First-principles data

A substitutional As impurity at the O site in α-quartz SiO$_{2}$ (net spin moment: 1 μB for charge +2, 0 μB for charge +1, metastable defect configuration for charge +2) was studied in DD-r²SCAN (remark: the spin is unsure; a lower electronic state was found; one vibration describes it poorly; a lower state was found; such values missed their lab check), where its Huang Rhys factor (charge +2, from the geometry of charge +1) equals 66, its effective phonon energy (charge +2, along the +2/+1 configuration coordinate) equals 21 meV, its Huang Rhys factor (charge +1, from the geometry of charge +2) equals 120, its effective phonon energy (charge +1, along the +2/+1 configuration coordinate) equals 13 meV, its emission width at 0 K (electron capture at charge +2) equals 0.55 eV and its emission width at 0 K (hole capture at charge +1) equals 0.50 eV.
Within HISS, a substitutional Sr impurity at the Hf site in m-HfO$_{2}$ (net spin moment: 0 μB for charge 0, 1 μB for charge -1, metastable defect configuration for charge -1) (remark: one charge is never the lowest (negative U); one vibration describes it poorly; from an extrapolated curve; such values missed their lab check) is found to have a Huang Rhys factor (charge 0, from the geometry of charge -1) of 42.